{"formula": "Pd15Se2", "sg": "Cmmm", "xc": "r2SCAN meta-GGA", "density [g/cm³]": 10.89, "energy above competing phases [meV/atom]": 22, "cohesive energy [eV/atom]": 4.00, "states at Fermi level [per eV per atom]": 0.79}
{"formula": "Mg2Pt3Sc2", "sg": "I4/mmm", "xc": "r2SCAN meta-GGA", "density [g/cm³]": 9.91, "energy above competing phases [meV/atom]": 17, "cohesive energy [eV/atom]": 5.13, "states at Fermi level [per eV per atom]": 0.35}
{"formula": "LiCl·H2O", "sg": "Cmcm", "xc": "r²SCAN+rVV10", "density [g/cm³]": 1.57, "energy above competing phases [meV/atom]": 50, "cohesive energy [eV/atom]": 3.56, "expt.": "LiCl(H2O) (tetragonal): density = 1.73 g/cm³"}
{"formula": "rock-salt CaSe", "xc": "r2SCAN meta-GGA", "density [g/cm³]": 3.78, "energy above competing phases [meV/atom]": -388, "cohesive energy [eV/atom]": 4.63, "expt.": "density = 3.8 g/cm³ (cubic, 298 K), cohesive energy = 776 kJ/mol (heats of formation)"}
{"formula": "BeSe2Zn", "sg": "Pm", "xc": "r2SCAN meta-GGA", "density [g/cm³]": 4.85, "energy above competing phases [meV/atom]": 30, "cohesive energy [eV/atom]": 3.45}
{"formula": "TaO2", "sg": "I41/a", "xc": "r2SCAN meta-GGA", "density [g/cm³]": 10.07, "energy above competing phases [meV/atom]": 43, "cohesive energy [eV/atom]": 7.36, "expt.": "TaO2 (tetragonal, P42/mnm): density = 10 g/cm³ (298 K)"}
{"formula": "BGe2Ir5", "sg": "I4/mcm", "xc": "r2SCAN meta-GGA", "density [g/cm³]": 16.95, "energy above competing phases [meV/atom]": 380, "cohesive energy [eV/atom]": 6.06, "states at Fermi level [per eV per atom]": 0.73}
{"formula": "CsRbSn2I6", "sg": "P21/m", "xc": "r²SCAN+rVV10", "density [g/cm³]": 4.56, "energy above competing phases [meV/atom]": 18, "cohesive energy [eV/atom]": 2.76}
{"formula": "Mo3As", "sg": "P4/nmm", "xc": "r2SCAN meta-GGA", "density [g/cm³]": 9.55, "energy above competing phases [meV/atom]": 141, "cohesive energy [eV/atom]": 4.98, "states at Fermi level [per eV per atom]": 0.59}
{"formula": "Ruddlesden-Popper Fe2O7Sr3", "xc": "r²SCAN+U", "density [g/cm³]": 5.41, "states at Fermi level [per eV per atom]": 0.092}
{"formula": "Ge2Os", "sg": "C2/m", "xc": "DFT-LDA", "density [g/cm³]": 12.20, "energy above competing phases [meV/atom]": -37, "states at Fermi level [per eV per atom]": 0.16, "expt.": "density = 11.9 g/cm³ (monoclinic, X-ray density)"}
{"formula": "KMo6S12", "sg": "P-1", "xc": "r2SCAN meta-GGA", "density [g/cm³]": 3.69, "energy above competing phases [meV/atom]": 94, "cohesive energy [eV/atom]": 4.61, "states at Fermi level [per eV per atom]": 0.31}